First-principles data

formula	space group	case	theory	remark	CBM effective mass [mₑ]
tetragonal Sr2TaNbN2O4	P4cc	under 7.5 GPa pressure	mTASK	-	0.57
cubic double perovskite Sr2WCdO6	Fm-3m	-	HSE06	-	2.00
Na2ScBiSe2S2	P2/m	-	vdW-DF-cx	doubtful	0.75
tetragonal La2Hf2O5Se2	I4/mmm	+1.5% isotropic strain within the (001) plane	PBEsol	-	0.60
orthorhombic Ag3AsS4	Pmn21	ε_biax = +2% in the (100) plane, all other strains zero	HSE06	-	0.21
monoclinic Eu2CN2Cl2	C2/m	-	r²SCAN	doubtful	1.18
triclinic Cu2InAlS2Se2	P1	under 6 GPa pressure	PBEsol+D3(BJ)	-	0.13
tetragonal Na2SrSnSe4	I-42m	-	r²SCAN	-	0.28
hexagonal BaCaNH	P63mc	uniaxial strain ε = +1.2% along [0001]	HSE06	-	2.40
orthorhombic BaAg2SiS3Se	Cmm2	-	TASK	-	0.28
triclinic Sc3AuO6	P-1	-	PBEsol	-	1.69
K2Ga2As3	P21/c	+1.5% uniaxial strain along [100]	GAM	-	0.16
tetragonal Zr3TiO8	I-42m	+1.6% isotropic strain within the (001) plane	PBEsol	doubtful	1.40
triclinic C9H7As3	P-1	-	r2SCAN+D3(BJ)	doubtful	1.36
tetragonal Ag3PS4	I-42m	-	r²SCAN	-	0.23
tetragonal Sc3Ga2N5	I-4m2	-	SCAN+rVV10	-	0.83